Computed values

We ran transition-state theory on HSE06-D3(BJ)//r2SCAN+rVV10 on the reaction O-ZrCl(OH)2* + H2O → O-Zr(OH)3* + HCl (co-reactant's ligand exchange; following O-H* + ZrCl4 → O-ZrCl3* + HCl and then O-ZrCl3* + H2O → O-ZrCl2(OH)* + HCl and then O-ZrCl2(OH)* + H2O → O-ZrCl(OH)2* + HCl; the grafted Zr is bonded to one O and one OH of the surface) on α-cristobalite SiO2(101) surface with 4.9 single silanol groups/nm² (1.63 nm² cell) (remark: r2SCAN+rVV10 missed its lab check on barriers; the products lie above the transition state; the saddle may be that of another motion) and found that its log10 of the rate constant (s⁻¹) for reaction from the adsorbed state at 300 °C is 6.6 and its log10 of the rate constant (s⁻¹) for reaction from the adsorbed state at 400 °C is 7.5.
We ran transition-state theory on HSE06-D3(BJ)//r2SCAN+rVV10 on the etch step (*N)2SiF2 + HF(g) + H2O(g) → (*N)SiF3 + *NH + H2O(g) (HF breaking the Si-N back bond, with H2O as the proton's relay; once the site has reacted with 1 HF; the site also has a dative bond to *NH2) on β-Si3N4(0001) with a NH2 coverage of 6.0 nm⁻² and a NH coverage of 6.0 nm⁻² (1.50 nm² cell) (remark: r2SCAN+rVV10 missed its lab check on barriers; a higher saddle may lie on the way; a lower path may exist) and found that its log10 of the rate constant (s⁻¹) from the adsorbed state at 25 °C is -9.9, its log10 of the rate constant (s⁻¹) from the adsorbed state at 250 °C is -0.1 and its log10 of the rate constant (s⁻¹) from the adsorbed state at 600 °C is 5.1.
When the reaction BCl3(g) → BCl2* + Cl* (dissociative adsorption; BCl2 goes to the Ge rest atom and Cl to the Ge adatom) at an adatom and the nearest rest atom (bare Ge and bare Ge) on clean Ge(111)-2×2 with adatoms (1.66 nm² cell) is calculated with transition-state theory on HSE06-D3(BJ)//r2SCAN+rVV10 (remark: r2SCAN+rVV10 missed its lab check on barriers), the log10 of the rate constant in s⁻¹ from the adsorbed state at 300 °C is 8.9, the log10 of the rate constant in s⁻¹ from the adsorbed state at 400 °C is 9.5 and the log10 of the rate constant in s⁻¹ from the adsorbed state at 500 °C is 9.9.